Computed values

Calculations on an In atom (bonded to 5 O; 3.97 Å from the defect) at two interstitial H from a split H2 (charge 0; as one H on metal and a hydroxyl; the metals nearest to either H are Zn at 1.6 Å, Zn at 1.7 Å, In at 2.6 Å, Zn at 2.6 Å and In at 2.6 Å) in amorphous In-Zn oxide (In:Zn = 2:1) with DFT-r2SCAN (remark: such values missed their lab check, which had only other elements; a learned potential made the glass) yield a ¹¹⁵In nuclear quadrupole coupling constant (C_Q) of -66 MHz and an electric field gradient asymmetry parameter of 0.36.